[DFT (PBEsol)] Al₂Cu₃Co₂ (space group R3m, rhombohedral), biaxially strained by -0.5% in the (0001) plane: computed bandgap = 0.00 eV